Computed values

Calculations on a neutral Sb vacancy (V_Sb) in Au5SiSb [P4/mmm, no. 123] (28-atom cell, from the pure elements) with HSE06 hybrid DFT (remark: doubtful: it includes the strain energy of another functional's geometry) yield a formation energy of 0.6 eV. With r²SCAN+rVV10, we obtain for a neutral Sn interstitial in Hf2SnSe5Te [Cm] (27-atom cell, from the pure elements) (remark: doubtful: it includes the strain energy of another functional's geometry) a formation energy of 0.2 eV. With MACE-MPA-0 (machine-learned potential), we obtain for a neutral Zr vacancy in HfZrN2O [I4mm] (25-atom cell, from the pure elements) a formation energy of 9.5 eV. With GGA-PBEsol, we obtain for a neutral Mg vacancy (V_Mg) in Mg3Y3Rh2Zn [P31m, no. 157] (27-atom cell, from the pure elements) a formation energy of 0.5 eV. With PBEsol+D3(BJ)-ATM, we obtain for a neutral H interstitial (H_i) in SrPtO3 [Cmcm, no. 63] (30-atom cell, from the pure elements) a formation energy of 0.6 eV. Calculations on a neutral Se vacancy (V_Se) (next to 2 Ti and 1 Zr) in ordered Zr0.5Ti0.5Se2 [C2/m, no. 12] (36-atom cell, from the pure elements) with HSE06+D3(BJ) (remark: doubtful: it includes the strain energy of another functional's geometry) yield a formation energy of 2.8 eV. Calculations on a neutral Nb vacancy (V_Nb) in TiSi2NbC4 [P3m1, no. 156] (32-atom cell, from the pure elements) with r²SCAN+rVV10 yield a formation energy of 4.0 eV. With r2SCAN meta-GGA, we obtain for a neutral Ca vacancy (V_Ca) in Ca2RhN2 [I4/mmm, no. 139] (25-atom cell, from the pure elements) a formation energy of 4.7 eV. Calculations on a neutral C interstitial (C_i) in Zr2NbPt9 [P4/mmm, no. 123] (24-atom cell, from the pure elements) with PET-MAD-S 1.6 (machine-learned potential) yield a formation energy of 2.0 eV. With PET-OMat-S (machine-learned potential), we obtain for a neutral Rh vacancy (V_Rh) in ScRhAu2 [P4/mmm, no. 123] (32-atom cell, from the pure elements) a formation energy of 1.5 eV. Calculations on a neutral Bi vacancy in RbMgBi [P4/nmm] (24-atom cell, from the pure elements) with r2SCAN meta-GGA yield a formation energy of 3.4 eV. Calculations on the neutral Al self-interstitial (Al_i) in ordered In0.75Al0.25P [R-3m, no. 166] (32-atom cell, from the pure elements) with SevenNet-0 (machine-learned potential) yield a formation energy of 1.0 eV.